First-principles data

crystal & space group & theory & calculated band gap [eV] \\
\hline
Bi$_2$Mg$_2$LiCs & No. 129 & HSEsol & 1.23 \\
TiBa$_2$O$_4$ & No. 139 & hybrid DFT (HSE06) & 3.29 \\